First-principles data

Hg₇O₃Cl₂ (space group Pbcm), +2% biaxial strain in the (001) plane / DFT-r2SCAN / energy relative to the unstrained cell 4.137 meV/atom / mean in-plane stress, positive in tension 1.483 GPa
Sr₂PbSb₂ (space group Cmc2₁) / DFT-HSE06 / calculated smallest direct gap 0.937 eV
Sc₃Ir₄Zn (space group R3̄m) / DFT-r2SCAN / volume 15.9 Å³ per atom
ordered Mg₀.₆Hg₀.₄Se₀.₄Te₀.₆ (space group Imm2) / DFT-r2SCAN / lowest optical phonon at the zone centre (negative if imaginary) 17.46 cm⁻¹
Pb₃MgSe₄ (space group R3̄m), +0.75% uniaxial strain along [1-100] / DFT-HSE06 / calculated band gap 0.78 eV
K₃MnCl₅ (space group I4/mcm) / PET-OMat-S (machine-learned potential) / volume 30.0 Å³ per atom
IrSe₂ (iridium diselenide) (space group P4₂/mnm) / DFT-HSE06 (remark: doubtful: it includes the strain energy of another functional's geometry) / energy of formation -0.10 eV per atom
hcp tantalum / WC+SOC (remark: doubtful) / mean Fermi velocity 4.263 10⁵ m/s
Cd4STe3 (space group R3m) / DFT-PBEsol / shear modulus (Hill average) 14.31 GPa / Young's modulus (Hill average) 38.77 GPa / elastic constant C11 67.36 GPa / elastic constant C12 33.94 GPa / elastic constant C13 31.03 GPa
Ge₅MoRh₄ (space group P4/mmm) / DFT-PBEsol / lowest optical phonon at the zone centre (negative if imaginary) 39.67 cm⁻¹
AlB₄N₅ (space group I4̄m2) / DFT-PBEsol / calculated band gap 3.09 eV
Pd₆Ni₂AuSn₃ (space group C2/m) / MACE-MPA-0 (machine-learned potential) / lowest optical phonon at the zone centre (negative if imaginary) 38.72 cm⁻¹
ZnAl₃AsSe₄ (space group P1) / DFT-PBEsol / calculated smallest direct gap 2.154 eV
PtIr₂NiGe₄ (space group Pm) / DFT-PBEsol / volume 15.1 Å³ per atom
PdNi₂ (space group P3̄m1), +0.75% biaxial strain in the (0001) plane / PET-OMat-S (machine-learned potential) / volume 12.6 Å³ per atom
MgCdBe2Se4 (space group P3m1) / DFT-PBEsol / mean electron mass 0.17 electron masses
Pb3SSe2 (space group C2/c) / PET-OMAD-S (machine-learned potential) / energy of formation -0.53 eV per atom
Na₂FeH₄ (space group Fmmm), spins 120° spiral / SOGGA / density of states within about 0.4 eV of the Fermi level 0.618 states/eV per atom / largest spin moment on one atom 0.004 μB
RbRhS₂ (space group R3m) / BEEF-vdW / mean electron mass 0.48 electron masses
Lu2S3 (space group Pnma) / PET-OMat-S (machine-learned potential) / volume 20.3 Å³ per atom
BaYbFe₄O₇ (space group I4̄) / mTASK (remark: 4f moments left out) / largest spin moment on one atom 3.962 μB
PbNiPt₂O₆ (space group Cmmm) / LAK / density of states within about 0.2 eV of the Fermi level 0.399 states/eV per atom
CrZrTaC₃ (space group Imm2) / SevenNet-0 (machine-learned potential) / lowest optical phonon at the zone centre (negative if imaginary) 118.7 cm⁻¹
U₂CoS₅ (space group C2/c), +4.5% biaxial strain in the (001) plane / DFT-PBEsol / net moment 0.62 μB per atom
AgIn (space group P6/mmm) / MS1 / calculated band gap 0.00 eV
Al₄GaNP₄ (space group Imm2), -1% uniaxial strain along [001] / DFT (LDA) / hole mass (harmonic mean over directions) 0.438 m_e
GaB₄P₅ (space group R3m), -1.5% biaxial strain in the (0001) plane / DFT-HSE06 / density of states within about 0.2 eV of the Fermi level 0.064 states/eV per atom
CdTiGa2 (space group P4/mmm) / DFT-r2SCAN / elastic constant C13 64.01 GPa / elastic constant C33 187.8 GPa / elastic constant C44 44.28 GPa / Poisson's ratio (Hill average) 0.279 / longitudinal speed of sound in a polycrystal 4.827 km/s / transverse speed of sound in a polycrystal 2.673 km/s
Nb₄Ir₃Pt (space group P2/m) / DFT-PBEsol / volume 15.6 Å³ per atom
ramsdellite-type titanium dioxide, +3% uniaxial strain along [010] / GFN1-xTB (tight binding) / hole mass (harmonic mean over directions) 1.241 m_e / energy relative to the unstrained cell 6.641 meV/atom / uniaxial stress, positive in tension 7.069 GPa [measured: unstrained TiO2 (anatase, I41/amd): hole mass = 0.8 m_e]
CoCd (space group P6/mmm), spins up-up-down / PBEsol+SOC / largest spin moment on one atom 0.819 μB / largest orbital moment on one atom, in size 0.077 μB / energy relative to the parallel start 147.2 meV per Co atom
Lu4Sb3Se (space group Pmm2) / PET-OMat-S (machine-learned potential) (remark: without LO-TO splitting) / top optical phonon 151 cm⁻¹